{"formula": "AlN(10-10), with one OH on each top Al and one H on each top N, after replacing 2.2 OH per nm² by Cl", "case": "periodic surface cell, 0.93 nm² in area", "xc": "r2SCAN+rVV10", "remark": "from a provisional projection; the starting surface has a lower form", "back-bond strength as mean ICOHP before modification, Al–N bonds that stay intact at surface Al bonding to 1 added Cl [eV]": -5.43, "mean ICOHP of the intact Al–N back bonds after modification, for surface Al bonded to 1 added Cl [eV]": -5.42}
{"formula": "β-Si3N4(10-10) after exchange of 2.3 N/nm² for Cl at a Cl:N ratio of 3:1, starting from the bare surface", "case": "periodic surface cell, 1.32 nm² in area", "xc": "r2SCAN+rVV10", "remark": "a rebuilt layer, which a real surface needn't reach; from a provisional projection", "back-bond strength as mean ICOHP before modification, Si–N bonds that stay intact at surface Si bonding to 1 added Cl [eV]": -8.18, "mean ICOHP of the intact Si–N back bonds after modification, for surface Si bonded to 1 added Cl [eV]": -8.39}